Na2NiPbO4 [P2/m] by DFT (r2SCAN) → magnetic moment 0.25 μB/atom
Zn3CuO (zinc copper oxide) [Pm-3m] by hybrid DFT (HSE06) → density of states within about 0.2 eV of the Fermi energy 0.153 states/eV per atom
Cr2FeN (chromium iron nitride) [P63/mmc] by PET-OMat-S (machine-learned potential) → cell volume per atom 10.0 Å3/atom
Sc3TiO (scandium titanium oxide) [Pm-3m] by MGGAC (remark: not the ground state) → magnetic moment 0.69 μB/atom
OsO4 [I-42m], at 1 GPa by r2SCAN+D3(BJ) → calculated minimum direct band gap 3.513 eV
Lu-Ni compound LuNi5 [P6/mmm] by WC (remark: doubtful: it includes the strain energy of another functional's geometry) → formation energy from the elements -0.33 eV atom⁻¹
Sc-Ta-Mo compound ScTaMo4 [C2/m] by vdW-DF-C09 → calculated energy band gap 0.00 eV
Sc4CPb2 [I4/mmm] by DFT (PBEsol) (remark: without LO-TO splitting) → top zone-centre optical mode 546 cm^-1